{"compound": "amorphous InGaZnO4 (cooled at 3 K/ps)", "system": "O atom (bonded to 3 In and 1 Zn; 3.40 Å from the defect) at interstitial H (charge -1; as a hydroxyl; nearest metals Ga at 2.4 Å, Zn at 2.5 Å, Zn at 2.9 Å, Zn at 2.9 Å and Ga at 3.1 Å)", "method": "r²SCAN", "remark": "such values missed their lab check; a learned potential made the glass; metals trap two of the electrons, and in HSE06 such forms are almost never as stable as charge +1", "oxygen-17 quadrupolar coupling C_Q [MHz]": 2.72, "quadrupolar asymmetry parameter η_Q": 0.54}